DFT results

At the r2SCAN level, an O atom (bonded to 3 Ga; 3.32 Å from the defect) at an O vacancy (charge +2; the missing O was bonded to 3 Ga; nearest metals Ga at 2.4 Å, Ga at 2.5 Å, Ga at 2.7 Å, Ga at 3.1 Å and Ga at 3.7 Å) in Ga₂O₃ in the amorphous phase (remark: such values missed their lab check; a learned potential made the glass; includes a lasting rearrangement of the glass) shows a NQCC C_Q for ¹⁷O of 6.57 MHz and an electric field gradient asymmetry parameter of 0.53.
At the ωB97M-V/SMD//B3LYP-D4 level, Ga–O bond cleavage in GaF₂(H₂O)-OGa(OH)₂(H₂O) (a cluster model of Ga₂O₃) by F⁻ in aqueous solution (3 additional explicit water molecules, 1 M etchant, pathway in which the metal first binds the incoming group) (remark: this method missed its lab check; the metal has fewer neighbors than in many solids, so may react far more easily than its film; the metal may hold too few waters; ωB97M-V's barriers on metals are below measured ones; forms with a further bridge, which can be much lower, were left out) shows an implicit solvation contribution to the free energy barrier at 25 °C of 25.6 kJ/mol, a contribution of the zero-point energy change to the free energy of activation at 25 °C of -4.4 kJ/mol, a thermal enthalpy contribution to the Gibbs free energy of activation at 25 °C of -0.2 kJ/mol and a contribution of the entropy of activation to ΔG‡ at 25 °C (−TΔS‡) of -2.3 kJ/mol.
At the transition-state theory on RPBE with r2SCAN+rVV10's prefactor level, Mn/Au(111) (single adatom, B step, triangular microfacet) (remark: the same calculation in r2SCAN+rVV10 missed its lab check on barriers; the adatom is metastable, as it's lower once it enters or rearranges the surface) shows an edge-diffusion jump rate per path along the base of the step at 25 °C of 4.3e+08 s⁻¹, an edge-diffusion jump rate per path along the base of the step at 100 °C of 2.4e+09 s⁻¹, an edge-diffusion jump rate per path along the base of the step at 250 °C of 1.7e+10 s⁻¹ and an edge-diffusion jump rate per path along the base of the step at 400 °C of 5e+10 s⁻¹.
According to optB88-vdW//rev-vdW-DF2, SiH₃CH₃ on the Ni/Si-terminated (111) surface of NiSi at an initial PF₃ coverage of 2.6 nm⁻² (surface cell area 1.16 nm²) (remark: the same calculation in rev-vdW-DF2 missed its lab check on clean surfaces) has a ΔE_ads (negative for stable adsorption) of -0.47 eV and a ΔE_ads relative to the clean surface (positive = weaker adsorption) of -0.05 eV.
According to PBEsol on r2SCAN+rVV10 geometries, Ruddlesden-Popper Sr4Sn3O10 (stress-free, space group P21/c, the ideal Ruddlesden-Popper cell's axes a ≤ b) (remark: this method missed its lab check; the Ruddlesden-Popper cell can't hold tilts that may lower it) has a high-frequency dielectric constant along a of 4.23, an ε^∞_bb of 4.23 and an electronic (ion-clamped) permittivity along c of 4.21.
According to r2SCAN+rVV10, the point defect Cd_Zn in ordered Mg₀.₅Zn₀.₅Se (space group P-4m2, No. 115) (atomically ordered alloy) has a Bader charge of the Cd atom in charge state 0 of 0.81 e.
At the HSE06-D3(BJ)//r2SCAN+rVV10 level, the ligand transfer F* + SiHCl(CH3)2 → Cl* + SiHF(CH3)2, which hands Cl to a top Al atom (originally bonded to 5 F) on α-AlF₃(01-12), five-coordinated site (1.92 nm² surface cell) (remark: not checked against measurements; the ligand ends on another atom) shows a reaction energy from the most strongly bound state found to the separated products of 1.59 eV.
According to DD-PBE0 on HSE06 geometries, the Ti_Hf-C_O complex in ordered Hf₀.₅Zr₀.₅O₂ (space group Pc, No. 7) (polar orthorhombic phase, Hf and Zr in alternate (001) planes, charge +1, spin 1/2, on the O site with 2 Hf and 1 Zr at a mean 2.11 Å, about C1 symmetry, nucleus: Hf with 6 O at 2.10 to 2.29 Å and 1 C at 2.29 Å, 2.29 Å from the atom with the most spin) (remark: hardly checked against measurements for such a metal; this charge is never the stable one; the isotropic part lacks core polarization) has a Hf-177 isotropic HFCC of 57.8 MHz and a dipolar ¹⁷⁷Hf hyperfine coupling constant T (A∥ = a_iso + 2T) of 8.36 MHz.
According to r2SCAN, a Ga atom (neighbours O at 1.80, 1.81 and 1.94 Å; nearest metal Zn at 2.89 Å; 1.78 Å from the defect) with the most spin in its sphere at an O vacancy holding one H (charge 0; as H on metal; the missing O was bonded to 2 Ga and 1 Zn; nearest metals Ga at 1.7 Å, Ga at 1.8 Å, Zn at 2.0 Å, Zn at 3.8 Å and In at 3.8 Å) in amorphous InGaZnO4 (remark: a learned potential made the glass; it may ionize in a larger cell; this form is never the stable one in HSE06) has a spin-up minus spin-down s-electron count in the atomic PAW sphere of 0.111 electrons, a np↑ − np↓ within the atomic PAW sphere of 0.115 electrons and a d-orbital spin population in the atom's PAW sphere of 0.007 electrons.
According to r2SCAN+rVV10, the ligand transfer F* + AlCl(CH3)2 → CH3* + AlFCl(CH3), which hands CH3 to a top Ba atom (originally bonded to 7 F) on BaF₂ (111) (1.48 nm² surface cell) has a Bader atomic charge of the reacting fluorine atom in the transition-state structure of -0.90 e, a Bader atomic charge of the reacting aluminum atom in the transition-state structure of 2.44 e and a Bader atomic charge of the reacting carbon atom in the transition-state structure of -0.46 e.
According to r2SCAN+rVV10, the reaction Ga(Me2amd)2* + F* → Ga vacancy + GaF(Me2amd)2(g) (Me2amd = N,N'-dimethylacetamidinate) at a top Ga atom (originally bonded to 5 F) on glassy GaF₃ (1.39 nm² surface cell) (remark: not checked against measurements; one site of one small amorphous model) has an E_des of the etch product of 3.74 eV.
According to TASK on r2SCAN geometries, heavily doped CdTe (F-43m) with 1.56% substitution of Te by Cl ([Cl] = 2.3×10²⁰ cm⁻³) (ordered neutral dopants, r2SCAN+rVV10 lattice parameters of the pristine host, spin-orbit coupling neglected) (remark: the same calculation in HSE06 missed its lab check) has a Fermi energy EF above the valence-band maximum (VBM) of 2.545 eV, an energy upshift ΔE of the fundamental absorption edge of 0.634 eV, a m*e,opt of 0.309 m_0 and an unscreened plasma energy ħω_p of 1.00 eV.
At the r2SCAN molecular dynamics level, the recoil ejection of Si from the surface of F/SiO₂(101) (α-cristobalite, F coverage 4.9 nm⁻²) (outward normal impulse on the silicon atom, bound to the surface via 4 oxygen neighbors and recessed 2.44 Å from the highest atom, recoil energy 32.23 eV, one trajectory in a 1.63 nm² cell at 0 K) shows a local moment μ_Si (within atomic spheres, t = 3.71 fs) of 0.00 μB, a local moment μ_Si (within atomic spheres, t = 7.8 fs) of 0.18 μB, a local moment μ_Si (within atomic spheres, t = 11.4 fs) of 0.30 μB, a local moment μ_Si (within atomic spheres, t = 16.03 fs) of 0.12 μB, a local moment μ_Si (within atomic spheres, t = 21.25 fs) of 0.02 μB and a local moment μ_Si (within atomic spheres, t = 27.21 fs) of 0.04 μB.
According to harmonic transition-state theory on r2SCAN+rVV10//rev-vdW-DF2, the decomposition of *HCOOH to *HCO and *OH on C₂H₅-modified Ru(0001) (C₂H₅ coverage 4.9 nm⁻²) (surface cell area 1.02 nm²) (remark: the same calculation in rev-vdW-DF2 missed its lab check on clean surfaces' barriers; the layer has a lower arrangement that the search missed; the search may have missed a lower arrangement of the layer; any barrier to entering the layer is left out) has a log10 γ (reaction probability per gas-phase collision with the surface, no blocking by the layer, 300 °C) of -0.1.
At the rev-vdW-DF2 level, MoI adsorbed on Mo/Si-terminated tetragonal MoSi2(110) (remark: this method missed its lab check) shows a ΔEf (vs. Mo(s), HI(g), H₂(g)) of -0.45 eV.
According to r2SCAN with half a core hole, an O atom (neighbours In at 2.11 Å (which has 5 O), In at 2.14 Å (5 O), In at 2.16 Å (6 O), Zn at 2.39 Å (5 O)) in amorphous In-Zn oxide (In:Zn = 2:1) (defect-free, quenched sample 7, 1 eV broadening, energy scale calibrated to ZnO's measured peak) (remark: such values missed their lab check; a learned potential made the glass) has an E_onset (O K-edge, σ = 0.25 Mb) of 531.17 eV, a normalized first moment of the O K-edge XAS spectrum over 528–548 eV of 538.49 eV, an O K-edge XANES peak energy (peak 1 of 3) of 533.2 eV, an O K-edge absorption peak energy (2nd of 3 peaks) of 537.2 eV and an O K-edge absorption peak energy (3rd of 3 peaks) of 540.3 eV.
According to PBEsol ΔSCF on r2SCAN+rVV10 geometries, an N atom (in C6H19HfN3; bonded to 2 C and Hf) of reacted Hf(NMe2)4 (split into C6H19HfN3 (with H from the slab, on Hf and O) and C2H7N (with H from the slab, with no bond to the surface)) on HfO₂(-111) (monoclinic, hydroxylated, 2.3 terminal OH + 2.3 bridging OH + 2.3 H₂O per nm²) (surface coverage 0.76 nm⁻²) (remark: its lab check passed, but had no case like this; other products may be lower) has a N 1s core ionization energy (relative to the vacuum level of the surface with no adsorbate, calibrated using one experimental peak) of 402.56 eV.
According to r2SCAN+rVV10, initially bare rutile GeO2(110), after replacing 3.7 O per nm² by S (1.07 nm² surface cell) (remark: a rebuilt layer, which a real surface needn't reach; sensitive to the slab's thickness) has an Ev of the slab's upper half relative to E_vac of -7.11 eV and a LUMO energy of the top half of the slab with respect to the vacuum level of -5.16 eV.
According to r2SCAN molecular dynamics, the recoil ejection of H from the surface of clean Si(100)-p(2×2) buckled-dimer surface after addition of 3.4 HBr per nm² (3.719 eV primary knock-on atom H, 0.62 Å deeper than the outermost atom, 1 H–Si bond to the slab, directed along the normal toward vacuum, 1.18 nm² cell, 0 K, one simulation) has a change in potential energy ΔU at t = 2.13 fs of 1.13 eV, a change in potential energy ΔU at t = 4.96 fs of 2.54 eV, a change in potential energy ΔU at t = 9.25 fs of 3.15 eV and a change in potential energy ΔU at t = 15.35 fs of 3.39 eV.
At the optB88-vdW//rev-vdW-DF2 level, CH₃C(CH₃)C(CH₃)CH₃ on the mixed aluminum/ruthenium-terminated RuAl (110) surface (remark: the same calculation in rev-vdW-DF2 missed its lab check on binding energies) shows a Gibbs adsorption energy within the harmonic approximation at 200 °C and 10 Pa of 0.27 eV, a Gibbs adsorption energy within the harmonic approximation at 300 °C and 10 Pa of 0.57 eV and a Gibbs adsorption energy within the harmonic approximation at 400 °C and 10 Pa of 0.87 eV.
At the HSE06 level, a V_Si defect in the near-interface region of SiO₂-on-Si₀.₇₅Ge₀.₂₅(001) with Si₀.₇₅Ge₀.₂₅ pseudomorphically strained to Si (0.9 Å into Si₀.₇₅Ge₀.₂₅ from interface 1, site bonded to 2 O + 2 Si, EF at the Si₀.₇₅Ge₀.₂₅ VBM, against Si) (remark: one site in one model; includes a wider rearrangement of the stack; its rebonding leaves an atom further out short of a bond; not checked against measurements) shows a formation energy of the -2 charge state of 3.31 eV.
According to r2SCAN-D4//ωB97X-D3(BJ), the gas-phase proton-transfer reaction MoI₄ + HCOOH → Mo(HCOO)I₃ + HI (remark: the same calculation in ωB97M-V missed its lab check on transition metals' reaction enthalpies) has a ΔH_rxn at 298 K of 28.8 kJ/mol.
According to r2SCAN, a Ga atom (bonded to 4 O; 3.49 Å from the defect) at an O vacancy (charge 0; the missing O was bonded to 3 Ga; nearest metals Ga at 2.2 Å, Ga at 2.3 Å, Ga at 2.3 Å, Zn at 2.8 Å and Ga at 3.1 Å) in a-InGaZnO (In:Ga:Zn = 1:4:1) (remark: not checked against measurements; a learned potential made the glass; includes a lasting rearrangement of the glass; with the core hole its sign may differ) has an initial-state Ga 1s binding energy relative to the average for gallium in the defect-free film of 0.32 eV and a Ga 1s BE shift (initial state only, same atom, defective minus pristine) of 0.10 eV.
At the HISS level, the point defect Ge_Y in cubic yttrium oxide (space group Ia-3, No. 206) (Y site, CN = 6 (O), d_avg = 2.28 Å, M = 0 μB (q = -1), 1 μB (q = -2), metastable at q = -1) (remark: one vibration describes it poorly; from an extrapolated curve; such barriers missed their lab check, and real ones can be far lower) shows a Marcus barrier for electron capture in charge state -1 of 0.09 eV.